crystal, symmetry, case, method, remark, result
glassy InGaZnO4, -, "O atom (bonded to 1 In, 2 Ga and 1 Zn; to 2 Ga and 1 Zn without the defect; 3.10 Å from the defect) at an O vacancy holding one H (charge -1; as H on metal; the missing O was bonded to 1 In and 2 Ga; nearest metals Ga at 1.5 Å, Zn at 1.6 Å, Zn at 2.3 Å, Ga at 2.5 Å and Ga at 3.0 Å)", r²SCAN, "not checked against measurements; a learned potential made the glass; metals trap two of the electrons, and in HSE06 such forms are almost never as stable as charge +1; without the cell's charged background, about 0.2 eV higher per unit of positive charge; with the core hole its sign may differ", initial-state O 1s binding-energy shift (relative to its element's mean in the defect-free film) 0.77 eV; initial-state O 1s binding-energy shift (relative to the same atom without the defect) 0.56 eV
one Cl2 molecule on a suspended pristine bilayer of hexagonal SiO2, -, -, r2SCAN+rVV10, -, zero-point correction to the energy relative to the free gas (at the transition state for passing through) 0.053 eV
amorphous indium gallium oxide with an atomic In:Ga ratio of 1:2, -, "O vacancy (charge +1; the missing O was bonded to 1 In and 3 Ga; nearest metals Ga at 2.1 Å, In at 2.1 Å, Ga at 2.2 Å, Ga at 2.4 Å and Ga at 3.2 Å)", HSE06 on r2SCAN geometries, not checked against measurements; a learned potential made the glass; it may ionize in a larger cell; this form is never the stable one in HSE06, "standard deviation of the whole ESR pattern from In, Ga and H hyperfine splittings 450.6 mT; standard deviation of the whole ESR pattern from In, Ga and H hyperfine splittings (without the nucleus that adds most) 15.7 mT; participation ratio of the spin (as a share of a cell of about 180 atoms) 0.031"
monoclinic (P21/c) Hf0.5Zr0.5O2 with N on 1.56% of the anion sites and F on 1.56% of the anion sites, -, "stress-free, one quasi-random Hf16Zr16O62NF cell", DFT-LDA, not checked against measurements, shortest edge of the pseudocubic cell 5.076 Å; middle edge of the pseudocubic cell 5.158 Å; longest edge of the pseudocubic cell 5.237 Å
amorphous In-Zn oxide (In:Zn = 1:3), -, "O atom (bonded to 1 In and 3 Zn at 1.91 to 2.08 Å), defect-free, quenched sample 3", LAK on r2SCAN geometries, "such values missed their lab check; a learned potential made the glass; the sign means little, as η is near 1", quadrupole coupling C_Q of ¹⁷O -1.56 MHz
gas-phase reaction SiH2Br2 → SiH2Br + Br, -, -, a collision-limit estimate on ωB97M(2)//PBE0-D3(BJ) with Lindemann falloff, not checked against measurements, "log10 of an upper bound on the rate constant in s⁻¹ (300 °C, in 100 Pa of N2) -20.4"
one N atom replacing one O atom in amorphous In-Ga-Zn oxide (In:Ga:Zn atomic ratio 3:1:1), -, "oxygen position formerly bound to three zinc atoms at 1.96, 2.06 and 2.14 Å and one indium atom at 2.08 Å", DD-PBE0, "a learned potential made the glass; not checked against measurements, and a related check on crystals missed; a single hole may be bound too weakly; one site in one model", effective correlation energy U 0.42 eV
gas-phase reaction Zr(CH3)2Cp2 → Zr(CH3)2Cp + Cp, -, -, a collision-limit estimate on PBE0-D3(BJ) with Lindemann falloff, not checked against measurements, "log10 of an upper bound on the rate constant in s⁻¹ (300 °C, in 100 Pa of N2) -15.8"
amorphous Ta2O5 with 4.7×10¹⁴ OH/cm², -, "reaction O-H* + Hf(NMe2)4 → O-Hf(NMe2)3* + HNMe2 (Hf(NMe2)4 = tetrakis(dimethylamido)hafnium) at a full inhibitor layer of trimethoxy(propyl)silane (bound by Si(nPr)(OMe)3 + H* → SiC5H13O2* + CH4O; 1.6 per nm²), less one molecule per cell,, 1.27 nm² slab cell, gas phase at 10 Pa", transition-state theory on r2SCAN+rVV10, not checked against measurements; a higher saddle may lie on the way; an unconfirmed saddle; one patch of a glass that a learned potential made; the slab has a lower form; with estimated vibrations, log10 of the reverse rate constant in s⁻¹ (250 °C) -1.0; log10 of the reaction probability per collision (250 °C) -0.7
elementary step HCOOH* → COOH* + H* on Mo(110) precovered with 2.3 cyclopentadienyl groups per nm², -, in-plane cell area 1.75 nm², rev-vdW-DF2, this method missed its lab check on clean surfaces' barriers; any barrier to entering the layer is left out, energy of the transition state relative to the gas-phase reactant -1.32 eV
Si substituting for Cu at the (211) twin boundary in θ-CuAl2, -, "substitutional at a Cu site 0.5 Å from the GB plane, one solute per 0.74 nm²", r²SCAN, not checked against measurements, segregation energy from a substitutional site in bulk CuAl2 (negative if bound) 0.02 eV
1T-hafnium disulphide, P-3m1, substitutional Ru impurity at the Hf site (Ru_{Hf}), r2SCAN+rVV10, the spin is unsure, "unpaired electrons (charge +1) 3; unpaired electrons (charge 0) 2; unpaired electrons (charge -1) 1; unpaired electrons (charge -2) 0.0; local moment on the Ru atom (charge +1, in its PAW sphere) 1.81 μB; local moment on the Ru atom (charge 0, in its PAW sphere) 1.47 μB"